Computed values

| Compound | Space group | System | Functional | Result |
|---|---|---|---|---|
| orthorhombic calcium magnesium antimonide CaMgSb<sub>2</sub> | Pmmn | - | DFT (PBEsol) | lattice constant a 4.363 Å; lattice constant b 4.383 Å; lattice constant c 11.15 Å |
| Co2Pd3Ni4 | C2/m | (001) surface, 11.0 Å film | r2SCAN meta-GGA | work function 4.80 eV |
| tetragonal BaH<sub>5</sub>O<sub>3</sub>Br | P4/nmm | tellurium-for-bromine substitution, 1 of 4 replaced | r²SCAN+D4 | calculated widest gap near the Fermi level 3.560 eV; calculated gap between filled and empty levels 0.282 eV |
| monoclinic Sn<sub>2</sub>Pt<sub>2</sub>SSe<sub>7</sub> | Cm | - | rVV10 | shear modulus (Hill average) 22.90 GPa; Young's modulus (Hill average) 58.11 GPa; Poisson's ratio (Hill average) 0.269 |
| tetragonal CuIn<sub>2</sub>AsSe<sub>2</sub>(100) slab | I-4m2 | 6.3 Å thick film | DFT (PBEsol) | surface energy 0.53 J/m2 |
| rhombohedral intermetallic Sc<sub>4</sub>PdNi<sub>3</sub> | R-3m | - | PET-OMat-S (machine-learned potential) | elastic constant C44 33.72 GPa; Poisson's ratio (Hill average) 0.345; longitudinal speed of sound in a polycrystal 5.147 km/s; transverse speed of sound in a polycrystal 2.504 km/s; elastic Debye temperature 329.1 K |
| tetragonal intermetallic Hf<sub>5</sub>Rh<sub>4</sub>Cu(110) slab | P4/mmm | 9.2 Å thick film | r2SCAN meta-GGA | mean distance to the nearest neighbour 2.706 Å; distance between the film's outermost nuclei 7.050 Å; shortest distance between two atoms 2.621 Å |
| rhombohedral InSb<sub>3</sub>SeTe<sub>5</sub> | R3m | neutral selenium-on-tellurium antisite defect (site 4 of 5), 40-atom supercell | PBEsol+D3(BJ) | density of states within about 0.4 eV of the Fermi level 0.176 states/eV per atom |